Calculated properties

SevenNet-0 (machine-learned potential) run on tetragonal NiAu7 (#139) (remark: doubtful) finished: Debye temperature from elastic wave velocities = 87.64 K
HSE06 hybrid DFT run on Nb2VCr (P4/mmm) finished: Debye temperature from elastic wave velocities = 222.4 K